Simulation summary

otherwise H-covered Si(110), reaction GeH4(g) → GeH3* + H* (dissociative adsorption) at two bonded surface atoms (bare Ge and bare Ge), 1.25 nm² cell | r²SCAN+rVV10 | d(Ge–Ge) at the TS (bond formed): 2.95 Å | d(H–Ge) at the TS (bond formed): 1.64 Å | TS bond length of the Ge–H bond that is cleaved: 1.91 Å | lower bound on the TS imaginary frequency: 378 cm^-1
gas-phase ion-pair formation e⁻ + GeMe2(iPr) → GeMe(iPr)⁺ + CH3⁻ + e⁻ | PBE0-D3(BJ)//ωB97X-D3(BJ) (remark: not checked against measurements) | 0 K thermochemical threshold energy: 9.63 eV
V_O-2H complex in a-InGaZnO with In:Ga:Zn = 1:1:4 | DD-PBE0 (remark: a learned potential made the glass; not checked against measurements) | σ over sites of the lowest single-hop ΔE‡ for 2 M–H → M–H + OH at q = 0: 0.18 eV | σ of the lowest single-hop Em over sites (H transfer from metal to metal, charge 0): 0.47 eV
Ru self-diffusion along the (10-11)[1-210] symmetric tilt grain boundary in hcp Ru | r²SCAN (remark: this method missed its lab check; may depend on the cell's width) | activation energy in the easiest direction minus the bulk value: -1.80 eV
a-InGaZnO₄ at a low density of 5.53 g/cm³, O atom (neighbours Ga at 1.85 Å (which has 4 O), Zn at 1.93 Å (4 O), In at 2.11 Å (5 O), Zn at 2.41 Å (5 O)), defect-free, quenched sample 2 | r²SCAN (remark: not checked against measurements; a learned potential made the glass) | O 1s binding energy shift without final-state effects, relative to the O average in the defect-free film: -0.07 eV
NiAl(110)-supported Ir_2 cluster (bare support), lowest flat-lying form | r²SCAN+rVV10 | smallest Ir-Ir separation within the cluster: 2.51 Å | shortest bond length to surface Ni: 2.33 Å | Σm_Hirshfeld over the cluster atoms (spin only): 0.6 μB | cluster–support adhesion energy, E_adh (gas-phase cluster fixed in the adsorbed geometry as reference, positive for binding): 8.36 eV
clean (100) surface of silicon with p(2×2) ordering of buckled dimers, Cl atom (in Cl5Si2; bonded to Si; Cl-Si 2.09 Å) of reacted Si2Cl6 (split into Cl5Si2 (on Si) and Cl (on Si)), coverage 0.85 per nm² | r²SCAN+rVV10 (remark: other products may be lower) | height relative to the topmost heavy atom of the surface before adsorption: 1.8 Å
electron-induced dipolar dissociation of gaseous CF₂ClCF₂Cl into F⁻ and CF₂ClCFCl⁺, parent molecule: 1,2-dichlorotetrafluoroethane | PBE0-D3(BJ)//ωB97X-D3(BJ) (remark: not checked against measurements) | 0 K thermochemical threshold energy: 10.23 eV
single Ir adatom at an Sn-substituted A-type step of Ir(111), with every second edge atom replaced by Sn | transition-state theory on RPBE with r²SCAN+rVV10's prefactor (remark: the same calculation in r2SCAN+rVV10 missed its lab check on barriers; the adatom is metastable, as it's lower once it enters or rearranges the surface; the added element's arrangement is assumed) | hop frequency per pathway on the terrace at 25 °C: 2e+06 s⁻¹ | hop frequency per pathway on the terrace at 100 °C: 3.3e+07 s⁻¹ | hop frequency per pathway on the terrace at 250 °C: 8e+08 s⁻¹ | hop frequency per pathway on the terrace at 400 °C: 4.7e+09 s⁻¹
I in place of one N atom in the top plane of the TiN(100) surface, I relaxes off the site | r²SCAN+rVV10 on rescaled rev-vdW-DF2 geometries (remark: the same calculation in rev-vdW-DF2 missed its lab check on pure metals; run without spin, though it may be magnetic; reference state: run without spin, though it may be magnetic) | impurity segregation energy, E(this site) − E(same site type 4.3 Å deep): -11.56 eV
amorphous In-Ga-Zn oxide (In:Ga:Zn = 1:1:2), Zn atom (bonded to 4 O; 3.83 Å from the defect) at interstitial H (charge -1; as a hydroxyl; nearest metals Zn at 2.3 Å, In at 2.5 Å, In at 2.8 Å, Zn at 2.8 Å and Ga at 3.1 Å) | HSE06 on r²SCAN geometries (remark: such values missed their lab check; a learned potential made the glass; it may ionize in a larger cell; metals trap two of the electrons, and in HSE06 such forms are almost never as stable as charge +1; includes a lasting rearrangement of the glass) | ⁶⁷Zn quadrupolar coupling constant C_Q: 23.5 MHz
amorphous In-Ga-Zn oxide (In:Ga:Zn = 3:1:2), Ga atom (neighbours O at 1.87, 1.88, 1.91 and 2.08 Å; H at 1.77 Å; nearest metal In at 3.11 Å; 1.77 Å from the defect) at interstitial H (charge -1; as H on metal; nearest metals Ga at 1.8 Å, In at 1.8 Å, Zn at 2.9 Å, In at 3.0 Å and In at 3.3 Å) | r²SCAN (remark: such values missed their lab check; a learned potential made the glass; usually not the lowest form at this charge) | ⁷¹Ga quadrupole coupling constant (C_Q): 18.8 MHz | electric field gradient asymmetry parameter: 0.28
gaseous Se(OH)(OiPr)⁺, doublet, cation of: hydroxo(isopropoxo)selenium | ωB97X-D3(BJ) (remark: the ion is at best metastable) | Hirshfeld charge of the selenium atom: 0.69 e | sum of Hirshfeld atomic charges over the OH ligand: 0.07 e | Hirshfeld charge q(OiPr): 0.24 e | Hirshfeld ρs(Se): 0.65 | spin population (Hirshfeld) of the hydroxido ligand: 0.14 | OiPr spin population (Hirshfeld): 0.21
cubic Y2O3 in Ia-3, Al on Y's site next to a vacancy of Y, in the lowest form on its migration path | r²SCAN (remark: a rival form or path lies close; an unsure charge correction; not checked against measurements) | Ω_rel for q = -3 with EF at the valence-band maximum: 4.4 Å³ | defect relaxation volume in charge state -3 at EF = E_CBM: -8.7 Å³
MoC in P-6m2, Cu migration by the vacancy mechanism, on Mo's site, paired with a vacancy of Mo | PBEsol on r²SCAN geometries (remark: the same calculation in r2SCAN missed its lab check) | extrinsic diffusion activation energy (fixed vacancy concentration): 2.44 eV
polar Pca2₁ phase of ZrO₂ with 6.25 cat.% Gd and 6.25 cat.% Ta, stress-free, one quasi-random Zr28Gd2Ta2O64 cell | HSE (remark: not checked against measurements; 4f levels left out) | calculated band gap Eg (counting any defect levels): 5.32 eV
hydroxylated monoclinic HfO2(-111), with 2.3 terminal OH and 2.3 bridging OH per nm², band of the skeletal bend at Hf bonded to five O (mixed with the Hf-O stretch of O bonded to C and two Hf; the lower in wavenumber of 2 such; 2 modes per cell) at the reacting site after the step O-H* + Hf(OMe)4 → O-Hf(OMe)3* + MeOH, 1.3 nm² cell | rev-vdW-DF2 (remark: not checked against measurements; the product may have lower forms; less sure, as it couples to atoms that were held) | surface-normal component of the infrared intensity per cell: 15 km/mol
amorphous oxide with a metal composition of In:Ga:Zn = 1:2:1, In atom (bonded to 6 O; 2.99 Å from the defect) at interstitial H (charge +1; as a hydroxyl; nearest metals Ga at 2.4 Å, Zn at 2.7 Å, In at 2.7 Å, Ga at 2.8 Å and In at 3.0 Å) | r²SCAN (remark: not checked against measurements; a learned potential made the glass; without the cell's charged background, about 0.2 eV higher per unit of positive charge; with the core hole its sign may differ) | In 1s binding energy shift without final-state effects, relative to the In average in the defect-free film: 0.39 eV | In 1s BE shift (initial state only, same atom, defective minus pristine): 0.15 eV
gas-phase reaction TiI(OMe)3 → TiI(OMe)2 + OMe | ωB97M-V//PBE0-D3(BJ) in PySCF (remark: not checked against measurements; unsure, as CCSD(T) disagrees) | bond dissociation enthalpy at 298 K: 363.5 kJ mol⁻¹
cyclo[CH₂CH₂CH₂CH₂CH₂CH₂CH₂CH]* → cyclo[CH₂CH₂CH₂CH₂CH₂CH₂CHCH]* + H* on Rh(111) | harmonic transition-state theory on optB88-vdW//rev-vdW-DF2 (remark: the same calculation in rev-vdW-DF2 missed its lab check on barriers) | lg(k_fwd/s⁻¹) at 200 °C: 9.3 | lg(k_fwd/s⁻¹) at 300 °C: 10.0 | lg(k_fwd/s⁻¹) at 400 °C: 10.5 | 300 °C reverse rate constant per site at unit coverages, log10(k/s⁻¹): 4.8
pristine tungsten (110) substrate, F atom (bonded to C; one of 5 alike) of intact adsorbed hexafluoroacetylacetone (enol), coverage 0.88 per nm² | RPBE ΔSCF on r²SCAN+rVV10 geometries (remark: not checked against measurements) | core-level F 1s binding-energy shift (relative to F bonded to C in gaseous Hhfac, 1.34 Å from its heavy neighbour, after adding the adsorbate-free surface's work function): -2.15 eV
gaseous Mo(C4H6)(CO)3⁻, doublet, anion of: (butadiene)tricarbonylmolybdenum | ωB97X-D3(BJ) | shortest distance from the central molybdenum atom to a ligand carbon atom: 1.923 Å | max. central atom-ligand distance d(Mo-C): 2.322 Å | θ_min(C–Mo–C): 88 degrees | largest angle subtended at Mo by two C atoms: 93 degrees | smallest C-Mo-C4H6 angle: 107 degrees | largest C-Mo-C4H6 angle: 132 degrees
wurtzite AlN with 16.7% La on the cation sublattice, (0001) film at 0% biaxial strain, one quasi-random Al40La8N48 cell, single domain | r²SCAN+rVV10 (remark: not checked against measurements) | elastic stiffness C11: 287 GPa | elastic stiffness C12: 133 GPa | elastic stiffness C13: 105 GPa | elastic stiffness C33: 310 GPa | elastic stiffness C44: 80 GPa
Si₄₄N₆₂H₂₆ model of a-SiN:H with 20% hydrogen content, reaction Si-N + NH3 → Si-NH2 + H-N of one molecule with one Si-N bond, at one 1.75 Å bond picked as typical, with the attacked Si bonded to 4 N, and the leaving N to 3 Si at angles of 116° and 125° to the bond | r²SCAN+rVV10 (remark: the glass is a bond-switching model) | calculated zone-centre energy gap of the cell prior to the molecule's arrival: 4.42 eV | calculated HOMO–LUMO gap of the reactant-complex cell at Γ: 4.50 eV